Q: What does RPBE//rev-vdW-DF2 give for the reaction 3 MoO2Cl2(g) + 4 CO(g) → Mo(s) + 2 MoOCl3(g) + 4 CO2(g) (remark: this method missed its lab check, putting depositions too far uphill)?
A: The ΔEel for the reaction is -1.86 eV, the Gibbs free energy change at 200 °C for gaseous reactants and products each at 1 bar is -0.75 eV, the Gibbs free energy change at 300 °C for gaseous reactants and products each at 1 bar is -0.58 eV and the Gibbs free energy change at 400 °C for gaseous reactants and products each at 1 bar is -0.41 eV.

Q: What does optB88-vdW//rev-vdW-DF2 give for OCFO(ads) on Cu(111) (remark: the same calculation in rev-vdW-DF2 missed its lab check)?
A: The ΔEf [H2O(g)/CH4(g)/HF(g)/H2(g) reference] is 1.62 eV.

Q: What does r2SCAN + T-matrix and Boltzmann transport give for the Li(Al) defect in wurtzite AlN in P6_3mc, No. 186 (charge state 0, 2 unpaired spins, defect concentration 1e20 cm⁻³) (remark: this method missed its lab check; leaves out scattering by the defect's spin or reorientation; the change in the bonds probably reaches beyond the atoms calculated; rough, as its electronic state depends on the k-points)?
A: The phonon thermal conductivity normal to the c-axis at room temperature is 142 W/mK and the κL ∥ c at room temperature is 136 W/mK.

Task: estimate the HSE06+D3(BJ)//r2SCAN+rVV10 result for 4-atom Cu cluster on α-SiO2(101) (cristobalite) with a surface F density of 4.9 nm⁻² (adsorption only, no surface reaction) (remark: the same calculation in r2SCAN+rVV10 missed its lab check).
Answer: energy of the heaped or upright form less the flat-lying form -0.06 eV

Q: What does HSE give for a Sn(Ga)-O(i) pair in InGaZnO4 in P2/m, No. 10 (Ga and Zn ordered in rows, charge 0, spin 1/2, about C1 symmetry, nucleus: O with 2 Zn at 1.98 Å, 1 O at 2.14 Å, 1 Ga at 2.21 Å and 1 Sn at 2.21 Å, part of the defect, 2.14 Å from the atom with the most spin) (remark: this charge is never the stable one)?
A: The spin-up minus spin-down p occupation in the atom's PAW sphere is 0.334 electrons.

Q: What does rev-vdW-DF2 give for the reaction Mo(NH3)(PF3)2* → Mo(NH2)(PF3)2* + H* on Mo/N-terminated β-Mo2N(001)?
A: The dTS(N-H), breaking bond is 1.36 Å, the magnitude of the TS imaginary frequency with the slab atoms held fixed is 1150 cm⁻¹, the q_ads(TS), net Bader charge is -0.88 e and the zero-point vibrational energy correction to the forward reaction barrier is -0.16 eV.

Task: estimate the ωB97M-V/SMD//B3LYP-D4 result for the first transition state in the aqueous cleavage of the Si-H bond of Si(SiH3)(OH)2-H (a cluster model of silicon) by HF (3 further explicit waters, etchant at 1 mol/L, associative path; at this point: Si-F forms and H transfer).
Answer: Wiberg bond index (WBI) for the Si-H bond to the departing group 0.87, central Si atomic charge (IAO) 1.24 e, q_IAO(leaving H) -0.20 e and Si-F Wiberg bond order (forming bond) 0.20

Q: What does r²SCAN give for hydrogen interstitial (H_i) in amorphous In-Zn oxide with In:Zn = 2:1 (defect charge -1, H bridging two Zn at 1.62 and 1.67 Å, H to nearest O 2.72 Å) (remark: a learned potential made the glass; this method's wavenumbers just missed their lab check)?
A: The highest harmonic vibrational frequency of H is 1567 cm⁻¹ and the H Bader charge is -0.40 e.

Q: What does GGA-PBEsol give for the band of the antisymmetric Si-H stretch of SiH3 bonded to Ge (2 modes per cell) at the reacting site after the step SiH3Cl(g) → SiH3* + Cl* (at the two atoms of one dimer (bare Ge and bare Ge)) on otherwise H-terminated Si(001)-2×1 (2.4 nm² supercell) (remark: the product may have lower forms)?
A: The intensity-weighted mean harmonic frequency is 2158 cm⁻¹.

Q: What does HSE06 on r2SCAN+rVV10 geometries give for perovskite SrTiO3 with 1 Y for Ti and 1 interstitial H in 8 formula units (lowest arrangement found, stress-free, space group P1) (remark: not checked against measurements)?
A: The theoretical bandgap energy is 3.68 eV.

Q: What does r2SCAN+rVV10 give for the reaction Si-CH3 + NH3 → Si-NH2 + CH4 of one molecule with one Si-CH3 bond in amorphous SiCN:H with a hydrogen content of 39 at.% (simulation cell Si36N22C28H54) (one representative site, d(Si–C) = 1.87 Å, attacked Si bound to 2 N + 2 C, leaving C to 3 H + 1 Si, ∠Si–C–X = 110°, 111°, 113°) (remark: the glass is a bond-switching model)?
A: The ZPVE contribution to the reactant-complex energy (w.r.t. the infinitely separated molecule and glass) is 0.12 eV, the zero-point energy correction to the transition-state energy relative to the free gas and the empty glass is -0.03 eV and the ZPVE correction to the reaction energy (free molecule and guest-free glass as reactants, by-product released to the gas phase) is 0.01 eV.

Task: estimate the DD-r2SCAN result for N on O's site next to interstitial Li in monoclinic HfO2 in P21/c (in its lowest form at each charge) (remark: the pair may not be bound; not checked against measurements).
Answer: defect relaxation volume in charge state +3 at EF = E_VBM 4.1 Å³ and relaxation volume in charge state +3 with the Fermi level at the conduction band minimum 7.8 Å³

Task: estimate the CCSD(T)//ωB97X-D3(BJ) result for the gas-phase dissociative electron attachment e⁻ + NCl → N + Cl⁻ (remark: not checked against measurements).
Answer: reaction threshold energy from thermochemistry at 0 K -0.91 eV

Q: What does transition-state theory on rev-vdW-DF2//r2SCAN+rVV10 give for the etch step *Ga + *OH + HF(g) → *Ga-F + H2O(g) (HF turning OH into H2O) on GaAs(110), with one OH on each top Ga and one H on each top As (surface unit cell of 1.35 nm²) (remark: not checked against measurements; the products lie above the transition state; the surface is metastable, as it has a lower form)?
A: The log10 r (r in s⁻¹ per free site) from the gas phase at 1 Torr, 600 °C is 4.3, the log10 of the surface reaction rate constant in s⁻¹ at 25 °C, from the adsorbed state is 6.7, the log10 of the surface reaction rate constant in s⁻¹ at 250 °C, from the adsorbed state is 9.0 and the log10 of the surface reaction rate constant in s⁻¹ at 600 °C, from the adsorbed state is 10.1.

Task: estimate the ωB97M-V//ωB97X-D3(BJ) result for the reaction TiS⁺(g) → Ti(g) + S⁺(g) (remark: not checked against measurements; a ground state's spin is unsure).
Answer: D(0 K) 7.74 eV

Task: estimate the transition-state theory on r2SCAN+rVV10 result for the reaction SiHCl3(g) + H* → SiHCl2* + HCl(g) (exchange with a surface group; the two bonds swap partners) at a surface Ge atom next to Si on H-terminated Si(001)-(2×1) (surface cell area 2.36 nm²) (remark: not checked against measurements).
Answer: log10 r (r in s⁻¹ per free site), from the gas phase at 1 Torr and 400 °C -9.5, log10 r (r in s⁻¹ per free site), from the gas phase at 1 Torr and 600 °C -6.7, log10 r (r in s⁻¹ per free site), from the gas phase at 1 Torr and 800 °C -5.0, log10 r (r in s⁻¹ per free site), from the gas phase at 1 Torr and 1000 °C -3.7, log10 of the surface reaction rate constant in s⁻¹, starting from the adsorbed state, at 400 °C -0.2 and log10 of the surface reaction rate constant in s⁻¹, starting from the adsorbed state, at 600 °C 2.8

Task: estimate the ωB97M-V/C-PCM//B3LYP-D4 result for Si-O bond cleavage in Si(OH)2F-OH by HF in aqueous solution (3 added explicit waters, c(etchant) = 1 mol/L, associative path instead of the lowest path located) (remark: this method missed its lab check).
Answer: Gibbs free energy barrier at 25 °C (largest rise from the reactants or any preceding minimum) 52.5 kJ/mol

Q: What does B3LYP-D4/C-PCM give for the first intermediate in the aqueous cleavage of the Si-O bond of SiH-O at a corner of the cage Si4O6, whose other corners bear H (a cluster model of hydrogen silsesquioxane) by water (3 further explicit waters, in pure water, associative path; at this point: adduct)?
A: The silicon–oxygen separation along the bond to the leaving group is 1.706 Å.

Task: estimate the RPBE ΔSCF on r2SCAN+rVV10 geometries result for a C atom (in C3H7ClSi; bonded to 2 H and 2 C) of reacted Si(nPr)Cl3 (split into C3H7ClSi (on Co) and 2 × Cl (on Co)) on bare Co(0001) (coverage 1.19 per nm²) (remark: its lab check passed, but had no case like this; other products may be lower; the hole is probably overscreened in this small cell; a charge-transfer final state, so the main line may lie higher).
Answer: carbon 1s electron binding energy below the Fermi level after calibration against a single experimental peak 284.82 eV

Q: What does HISS give for an O vacancy in amorphous In-Ga-Zn oxide (In:Ga:Zn = 2:1:1) (mean over sites) (remark: a learned potential made the glass; not checked against measurements)?
A: The lowest single-hop vacancy migration barrier, charge +2 is 0.69 eV.

Q: What does binary-encounter-Bethe (BEB) theory on Hartree-Fock orbitals with an ωB97M-V threshold give for gaseous TiCpMe2 (name: (cyclopentadienyl)dimethyltitanium) (remark: not checked against measurements; Hartree-Fock's electronic state may differ from DFT's)?
A: The electron-impact TICS at 50 eV is 20.3 Å², the electron-impact TICS at 70 eV is 21.2 Å², the electron-impact TICS at 100 eV is 20.5 Å², the electron-impact TICS at 200 eV is 16.2 Å², the electron-impact TICS at 500 eV is 9.44 Å² and the electron-impact TICS at 1000 eV is 5.72 Å².

Task: estimate the r²SCAN result for an In atom (bonded to 6 O; 3.88 Å from the defect) at interstitial H (charge -1; as H on metal; nearest metals Ga at 1.5 Å, Ga at 2.5 Å, In at 2.6 Å, In at 3.0 Å and In at 3.1 Å) in amorphous In-Ga-Zn oxide (In:Ga:Zn = 2:2:1) (remark: not checked against measurements; a learned potential made the glass; usually not the lowest form at this charge; includes a lasting rearrangement of the glass; without the cell's charged background, about 0.2 eV higher per unit of positive charge; with the core hole its sign may differ).
Answer: In 1s XPS binding energy shift (initial-state approximation) referenced to the mean of all In sites in the defect-free film -0.42 eV and In 1s binding energy shift in the initial-state approximation, relative to the same atom without the defect -0.01 eV

Task: estimate the r²SCAN result for an O atom (neighbours Ga at 1.94 Å (which has 3 O), Ga at 1.97 Å (5 O), In at 2.22 Å (6 O), In at 2.34 Å (5 O); 2.84 Å from the defect) at an O vacancy (charge +1; the missing O was bonded to 1 In and 2 Ga; nearest metals Ga at 1.5 Å, Ga at 2.5 Å, In at 2.6 Å, In at 3.4 Å and Ga at 3.6 Å) in a-InGaO (In:Ga = 1:5) (remark: not checked against measurements; a learned potential made the glass; this form is never the stable one in HSE06).
Answer: isotropic component of the ¹⁷O hyperfine tensor -76.2 MHz, principal ¹⁷O hyperfine coupling constant of smallest magnitude -67.3 MHz, ¹⁷O hyperfine coupling Ayy (intermediate-magnitude principal value) -67.6 MHz and ¹⁷O hyperfine coupling Azz (largest-magnitude principal value) -93.7 MHz

Task: estimate the binary-encounter-Bethe (BEB) theory on Hartree-Fock orbitals with an ωB97M-V threshold result for gaseous Sb(SH)3 (name: tris(sulfanyl)antimony) (remark: not checked against measurements).
Answer: electron-impact TICS at 10 eV 0.208 Å², electron-impact TICS at 12 eV 1.36 Å², electron-impact TICS at 15 eV 3.89 Å², electron-impact TICS at 20 eV 8.01 Å², electron-impact TICS at 30 eV 12.9 Å² and electron-impact TICS at 50 eV 16.0 Å²

Q: What does optB88-vdW//r2SCAN+rVV10 give for the reaction N-H* + HfI4 → N-HfI3* + HI on β-Si3N4(0001) with 6.0 × 10¹⁴ cm⁻² OH and 6.0 × 10¹⁴ cm⁻² NH (1.50 nm² surface unit cell) (remark: not checked against measurements; other bonds change too; the slab has a lower form)?
A: The reaction energy before product desorption, relative to the separated reactants is -0.11 eV, the reaction energy from the separated reactants to the separated products is 0.30 eV and the desorption energy of the gaseous by-product is 0.41 eV.

Task: estimate the r²SCAN result for a Zn atom (bonded to 4 O at 1.99 to 2.03 Å) in a-GaZnO (Ga:Zn = 2:1) (quenched structure 2, no defects) (remark: such values missed their lab check; a learned potential made the glass).
Answer: ⁶⁷Zn NQCC (C_Q) 8.4 MHz and ηQ 0.88

Q: What does PBE0-D3(BJ)/SMD//B3LYP-D4 with no outer waters give for the substitution step from [B(OH)4]⁻ to [B(C2H4NO2)(OH)3]⁻ in water (C2H5NO2 consumed, H2O released) (ligand, in any protonation state: glycinate) (remark: not checked against measurements, and ωB97M-V/SMD's mean absolute error on binding constants is 8.1 log units)?
A: The common logarithm of the reaction equilibrium constant at 25 °C is 0.8.

Task: estimate the HSE06 on r2SCAN geometries result for a Zn atom (neighbours O at 1.88, 1.99, 2.02 and 2.13 Å; nearest metal Zn at 2.79 Å; 4.58 Å from the defect) at an O vacancy (charge +1; the missing O was bonded to 2 In and 1 Zn; nearest metals In at 2.0 Å, Zn at 2.1 Å, In at 2.2 Å, Ga at 3.5 Å and In at 3.5 Å) in amorphous phase of In-Ga-Zn-O with 4:2:3 cation stoichiometry (remark: a learned potential made the glass; it may ionize in a larger cell; this form is never the stable one in HSE06).
Answer: Ns↑ − Ns↓ in the atom's PAW sphere 0.006 electrons, on-site p spin magnetisation within the PAW radius 0.004 electrons and spin-up minus spin-down d occupation in the atom's PAW sphere 0.001 electrons

Q: What does r2SCAN+rVV10 give for La,Sc-codoped polar orthorhombic (Pca2_1) Hf0.5Zr0.5O2 with La on 6.25% and Sc on 6.25% of the cation sites and compensating vacancies on 3.12% of the O sites (zero stress, one Hf14Zr14La2Sc2O62 special quasirandom structure (SQS)) (remark: the polar phase is strongly distorted)?
A: The cell volume normalized per cation site is 34.10 Å³ and the mean polar displacement of the anions from their fluorite sites is 0.197 Å.

Task: estimate the r²SCAN result for the O2 interstitial in amorphous In-Ga oxide with a cation ratio of In:Ga = 1:1 (q = 0, molecular O2 (S = 1), no metal–O bonds) (remark: a learned potential made the glass).
Answer: oxygen–oxygen bond length 1.214 Å, highest harmonic frequency from a partial Hessian of the defect atoms only 1495 cm⁻¹ and average net Bader charge on that O -0.10 e

Task: estimate the LAK on r2SCAN geometries result for a Ga atom (bonded to 5 O at 1.88 to 2.11 Å) in a-GaZnO (Ga:Zn = 5:1) (quenched structure 1, no defects) (remark: such values missed their lab check; a learned potential made the glass).
Answer: quadrupole interaction constant C_Q of the ⁷¹Ga nucleus -11.0 MHz

Q: What does LC-ωPBE-D3(BJ)/SMD//B3LYP-D4 give for the aqueous cleavage of the In-Sb bond of In(OH)2(H2O)-SbH2 (a cluster model of InSb) by OH⁻ (3 further explicit waters, etchant at 1 mol/L, hydrolysis) (remark: this method missed its lab check; the change with temperature is unreliable; the metal has fewer neighbors than in many solids, so may react far more easily than its film; the metal may hold too few waters; ωB97M-V's barriers on metals are below measured ones)?
A: The base-10 logarithm of the per-bond Eyring rate in s⁻¹ at 80 °C and an etchant concentration of 1 mol L⁻¹ is -4.9.